Computed values

Calculations on K2CdI4 (P21/m) with r2SCAN+rVV10 yield an EFG tensor eigenvalue V$_{zz}$ for Cd of 2.47 ×10²¹ V/m² and an electric field gradient asymmetry η at the cadmium nucleus of 0.09.

With r²SCAN, we obtain for barium strontium molybdenum nitride (BaSr$_{2}$MoN$_{4}$) (Pmn2$_{1}$) an elastic modulus c$_{11}$ of 108 GPa, an elastic modulus c$_{12}$ of 79.4 GPa, an elastic modulus c$_{13}$ of 70.8 GPa, an elastic modulus c$_{22}$ of 97.0 GPa, an elastic modulus c$_{23}$ of 52.7 GPa and an elastic modulus c$_{33}$ of 78.0 GPa.

Calculations on Pb2NiCl6 (P21/c) with r2SCAN+U+rVV10 yield an avg. Bader vol. (Pb) of 22.5 Å^3, an avg. Bader vol. (Ni) of 10.0 Å^3 and an avg. Bader vol. (Cl) of 27.0 Å^3.

With r²SCAN, we obtain for Y4Al2O (I4/mmm) a theoretical electronic band gap of 0.00 eV.

With r2SCAN+rVV10, we obtain for C$_{6}$H$_{13}$Cl$_{2}$NO (P-1) an elastic modulus c$_{24}$ of 0.2 GPa, an elastic modulus c$_{25}$ of -1.3 GPa, an elastic modulus c$_{26}$ of 1.6 GPa, an elastic modulus c$_{34}$ of -2.9 GPa, an elastic modulus c$_{35}$ of 0.5 GPa and an elastic modulus c$_{36}$ of -0.9 GPa.

With r²SCAN, we obtain for intermetallic SrCaAu (Pnma) an orbital-resolved DOS at E$_{F}$ for Sr 4d (eV⁻¹ per Sr atom) of 0.71, an orbital-resolved DOS at E$_{F}$ for Ca 3d (eV⁻¹ per Ca atom) of 0.63 and an orbital-resolved DOS at E$_{F}$ for Au 5d (eV⁻¹ per Au atom) of 0.038.

With r2SCAN shifted to the HSE06 gap + spin-orbit coupling, we obtain for ordered Ba$_{0.5}$Sr$_{0.5}$Te (P4/mmm) a static refractive index n(0) of 2.33, an electronic dielectric constant of 5.44, a n(589 nm) of 2.54, a long-wavelength refractive-index anisotropy of 0.001, a Δn at 589 nm of 0.007 and a direct optical absorption onset E$_{onset}$ at 1 μm⁻¹ of 2.53 eV.

With r²SCAN, we obtain for intermetallic Ca$_{2}$MgIn$_{6}$ (P-3m1) a Mg NQCC (absolute value) of 2.87 MHz, a highest-frequency Mg NQR line of 0.860 MHz, an EFG tensor eigenvalue V$_{zz}$ for In of -5.70 ×10²¹ V/m², an electric field gradient asymmetry η at the indium nucleus of 0.81, an In NQCC (absolute value) of 106 MHz and a highest-frequency In NQR line of 16.8 MHz.